Calculations on ZnCdSn2P3As [P1] (+2% (001) biaxial strain, out-of-plane dimension fixed) with r²SCAN (remark: without LO-TO splitting) yield an ω_max(Γ) of 326 1/cm.

Calculations on NiCuPb2 [P-3m1] (same cell size and shape as NiCuSb2) with r²SCAN (remark: without LO-TO splitting) yield an ω_max(Γ) of 224 1/cm.

With PET-OMat-S (machine-learned potential), we obtain for Mo2Nb3N5 [P-6m2] a shear modulus (VRH average) of 175.9 GPa, an aggregate Young's modulus Y (VRH) of 446.7 GPa, an elastic modulus C11 of 553.0 GPa, an elastic modulus C12 of 189.7 GPa, an elastic modulus C13 of 189.2 GPa and an elastic modulus C33 of 681.6 GPa.

With optB88-vdW, we obtain for Nb3Ru [Immm] a V/N of 17.1 Å³ per atom.

With GGA-PBEsol, we obtain for YRh4P3 [P4/mmm] (same cell size and shape as CaRh4P3) a phonon-limited basal-plane resistivity at 300 K of 30.89 μΩ·cm, a c-axis resistivity due to electron-phonon scattering at 300 K of 24.52 μΩ·cm, an electron-phonon coupling strength λ of 0.320 and an electronic mean free path at T = 300 K of 7.409 nm.

With HSE, we obtain for KAgSiF6 [P312] a theoretical energy band gap of 5.37 eV.

With r²SCAN, we obtain for TaNb3Rh4In2 [Amm2] a ΔEf of -0.42 eV per atom.

With GGA-PBEsol, we obtain for ScIn2N3 [P-3m1] a wavenumber of the lowest-lying optical phonon at the Brillouin zone centre (negative if imaginary) of 107.2 1/cm.